Computed values

When monoclinic MgVSbO6 in Cm is calculated with DFT (r2SCAN), the formation energy per atom is -2.23 eV atom⁻¹. When cubic Pb2ScBiO6 in Fm-3m is calculated with DFT (r2SCAN), the formation energy per atom is -1.77 eV atom⁻¹.